We ran DFT (PBEsol) on the (110) surface of Mn5FeCo4 [P4/mmm] (4.0 Å film) (remark: doubtful) and found that its surface energy is 2.8 J/m2. When Mn incorporated on the Ti sublattice in TiGaAl [No. 141] (substituted fraction x = 1/8) is calculated with DFT (r2SCAN), the density of states within about 0.4 eV of the Fermi level is 0.401 states/eV per atom, the spin polarisation near the Fermi level is 0.02 %, the net spin moment of the cell is 3.358 μB and the largest spin moment on one atom is 3.550 μB. We ran HISS on a (110) film of BaInTaO5 (about 11 Å thick (on the ordered crystal's own axes), with Ca for the outermost Ba) and found that its ionization energy is 8.0 eV. When I incorporated on the S sublattice (next to 4 Cd) in ordered Cd0.5Hg0.5S0.5Se0.5 [No. 156] (substituted fraction x = 1/9) is calculated with hybrid DFT (HSE06), the calculated gap between filled and empty levels is 0.000 eV. When Zr8N2O3 [No. 12] is calculated with vdW-DF-cx, the density of states within about 0.4 eV of the Fermi level is 0.462 states/eV per atom. We ran DFT (r2SCAN) on BaNi2P4 [I4/mmm] and found that its lattice constant a is 6.509 Å, its lattice constant c is 5.789 Å, its density is 5.126 g/cm³, its mean distance to the nearest neighbour is 2.362 Å and its mean distance from Ni to its 4 nearest neighbours is 2.205 Å. When a Sc2O(11-20) slab [No. 164] (6.4 Å thick layer) is calculated with DFT (PBEsol), the work function is 3.1 eV. When Al incorporated on the Cd sublattice (site 3 of 3) in PbCdS2 [No. 1] (substituted fraction x = 1/6) is calculated with hybrid DFT (HSE06), the calculated widest gap near the Fermi level is 1.491 eV and the calculated gap between filled and empty levels is 0.000 eV.